r2SCAN+rVV10//rev-vdW-DF2 gives the reaction Mo(N(CH3)2)4* → Mo(N(CH3)2)3* + N(CH3)2* on Mo(110) precovered with 24.0 B per nm² (surface cell area 1.75 nm²) (remark: the same calculation in rev-vdW-DF2 missed its lab check on clean surfaces' barriers; the saddle has no imaginary mode on a rigid slab; the surface itself rearranges; the search may have missed a lower arrangement of the layer; the clean surface's value is doubtful) a change in transition-state energy from the clean surface, with both energies relative to the gas of 0.00 eV.